With HSE06, we obtain for chalcopyrite MgSiP₂ [#122] an enthalpy of formation of -0.5 eV per atom.
With HSE06, we obtain for a neutral N vacancy defect (Vac_N) (next to 3 Mg, 2 Ta and 1 Ti) in rhombohedral Mg₄Ta₃TiN₈ [#166] (relative to the pure elements, supercell of 32 atoms) (remark: doubtful: it includes the strain energy of another functional's geometry) an E_form of 3.3 eV.
With r2SCAN, we obtain for Pd4Ag [R-3m] an a of 2.778 Å and a unit-cell edge length c of 34.38 Å.
With HSE06, we obtain for Pb substituting for Cr (next to 2 Br and 4 Te) in a sheet of Cr2Te2BrI (1 in 12) (remark: doubtful) a work function of 6.1 eV.
Calculations on the (11-20) surface of NaLiBe2As2 [P-3m1] (9.5 Å film) with sX-LDA yield a theoretical E_g of 1.6 eV.
Calculations on tetragonal VSiSb [#129] with PBEsol yield a DOS near E_F (about ±0.4 eV) of 0.299 states/eV per atom.
Calculations on a substitutional Hf impurity at the Ti site (Hf_Ti) in 1T-TiS₂ [#164] (site fraction 1/9) with HSE06+D3(BJ) (remark: doubtful: it includes the strain energy of another functional's geometry) yield a ΔE_sub of -0.7 eV.
With N12, we obtain for the (10-11) facet of rhombohedral Hf₄C₃ [#166] (8.5 Å thin film) (remark: doubtful: it includes the strain energy of another functional's geometry) a surface energy of 3.4 J/m².
With r2SCAN+rVV10, we obtain for the (0 0 1) facet of orthorhombic V₁₁Fe [#71] (18.6 Å thin film) a surface energy of 3.1 J/m².
With HSE06, we obtain for the (1 1 1) facet of cubic Cs₂PoAt₆ [#225] (20.7 Å thin film) a mean nearest-neighbour (NN) spacing of 3.348 Å, a geometric slab thickness excluding atomic radii of 17.76 Å and a smallest interatomic separation of 3.081 Å.
Calculations on a neutral Si vacancy defect (Vac_Si) (5-fold site) in tetragonal Ba₂ZnGa₄Si₃ [#115] (relative to the pure elements, supercell of 30 atoms) with PBEsol yield an E_form of 1.3 eV.
Experimentally, CaRuO3 (Pnma) has a band gap of 0 eV (a metal, no gap). With HSE06, we obtain for CaRuO3 [P6322] a theoretical E_g of 0.0 eV.